orthorhombic lanthanum tantalate was studied in PBEsol, where its lowest optical phonon frequency at Γ (imaginary shown as negative) equals 57.21 cm-1.